hybrid DFT (HSE06) gives PbGe3Se4 [Cm] (+2% biaxial strain in the (010) plane) a calculated Eg of 0.35 eV.

DFT (PBEsol) gives ordered In0.25Al0.75P0.5As0.5 [R3m] (at 2 GPa) a relative volume change of -2.526 %.